Computed values

- Mg4Ag3Al in P4/mmm: MS1 density of states within about 0.4 eV of the Fermi level 0.293 states/eV per atom
- L12 PtNi3, Zn dopant on a Ni site (Zn_Ni), sublattice concentration 1/24: r2SCAN density of states within about 0.4 eV of the Fermi level 1.093 states/eV per atom, spin polarisation near the Fermi level -70.51 %, net spin moment of the cell 21.44 μB, largest spin moment on one atom 0.931 μB
- PtSeTe in P3m1: WC density of states within about 0.4 eV of the Fermi level 0.366 states/eV per atom
- MgTa4Rh5 in P4/mmm: PBEsol density of states within about 0.4 eV of the Fermi level 0.765 states/eV per atom
- TiTaB3 in Cmcm, neutral Ta-on-Ti antisite, 50-atom cell: r²SCAN+SOC density of states within about 0.4 eV of the Fermi level 0.189 states/eV per atom
- La2Ag3Cu2 in C2/m, Pb dopant on an Ag site (Pb_Ag) (11-fold site), sublattice concentration 1/12: r2SCAN density of states within about 0.4 eV of the Fermi level 0.573 states/eV per atom
- W5Mo in P4/mmm, vanadium dopant on a W site (site 3 of 3), sublattice concentration 1/20: rev-vdW-DF2 density of states within about 0.4 eV of the Fermi level 0.492 states/eV per atom
- Cu3Al in P3m1, Ga substituting for Al (site 1 of 2), 25% Ga: PBEsol (remark: doubtful: the k-mesh, or the interpolation on it, may be too coarse) density of states within about 0.4 eV of the Fermi level 0.301 states/eV per atom
- ScAl2 in Cmmm, neutral H interstitial (H_i), 72-atom host supercell: MVS density of states within about 0.4 eV of the Fermi level 0.338 states/eV per atom
- Hf4ZnAlN2 in P-6m2, neutral Al vacancy, 32-atom cell: HSE06 density of states within about 0.4 eV of the Fermi level 0.338 states/eV per atom
- Fe2Si in P-3m1: r2SCAN (remark: doubtful) density of states within about 0.4 eV of the Fermi level 0.416 states/eV per atom, spin polarisation near the Fermi level 40.54 %, largest spin moment on one atom 2.767 μB
- Ni12ZnSb3 in P4/mmm, Ag dopant on a Ni site (Ag_Ni) (site 3 of 5), doped with 4.17% silver: PBEsol density of states within about 0.4 eV of the Fermi level 0.772 states/eV per atom